Calculated properties

Formula  Space group  System  Method  Result
tetragonal Pb2CdS3  I4/mmm, tetragonal  ε_biax = +1% in the (110) plane  r2SCAN  volume per atom 25.4 Å3/atom
orthorhombic Nb3Mo13  Amm2, orthorhombic  -  MACE-MPA-0 (machine-learned potential)  Voigt–Reuss–Hill shear modulus 102.9 GPa; polycrystalline Young's modulus (Hill) 276.6 GPa; Hill-averaged Poisson ratio 0.344; aggregate compressional wave velocity VP 6.636 km/s; transverse acoustic velocity vT in polycrystalline form 3.236 km/s; elastic Debye temperature θD 428.5 K
TiBrI2  Ama2  -  PBEsol+DMFT  largest persistent d-electron local moment in the paramagnet 0.821 Bohr magnetons; max. d-shell μ_inst 1.532 Bohr magnetons; effective mass enhancement 2.148
monoclinic FeNi2Te4  C2/m, monoclinic  +1% (100) biaxial strain, out-of-plane dimension fixed  PBEsol+DMFT  computed bandgap energy 0.00 eV